Simulation summary

Crystal	Case	Method	Remark	in-plane IR intensity per cell (x + y) [km/mol]
(101) surface of α-cristobalite SiO2 with 4.9 Q³ silanols/nm²	band of the O-H stretch of hydrogen-bonded OH bonded to Si (the higher in wavenumber of 2 such; one mode per cell) at the reacting site after the step Ge-O-H* + Hf(NMe2)4 → Ge-O-Hf(NMe2)3* + HNMe2 (earlier: GeCl4 binds at O-H and loses Cl as HCl, then H2O replaces the grafted group's Cl with OH, releasing HCl (three times)), 1.6 nm² per periodic cell	DFT-PBEsol	not checked against measurements; the product may have lower forms; rough, from few k-points	1800